With MACE-MPA-0 (machine-learned potential), we obtain for Zr4CrZn3 (110) in P4/mmm (film thickness 11.6 Å) a specific surface energy of 1.6 J m⁻². With DFT-PBEsol, we obtain for CdHg4S2Se3 in Imm2 a polycrystalline shear modulus in the Voigt-Reuss-Hill approximation of 14.88 GPa, a modulus of elasticity (Hill average) of 40.95 GPa, a Poisson's ratio (Voigt–Reuss–Hill average) of 0.376, a polycrystalline longitudinal elastic wave velocity v_l of 3.176 km/s, a transverse acoustic velocity v_T in polycrystalline form of 1.418 km/s and a Debye characteristic temperature from elastic data of 158.2 K. With DFT-PBEsol, we obtain for HfTiCu (110) in I4mm (film thickness 6.4 Å) a specific surface energy of 2.2 J m⁻². With HSE06+D3(BJ), we obtain for a neutral hafnium-site vacancy (site 1 of 2) in Hf2ZrTiS8 in P3m1 (36-atom supercell, referenced to the pure elements) (remark: doubtful: it includes the strain energy of another functional's geometry) an E_form of 8.0 eV.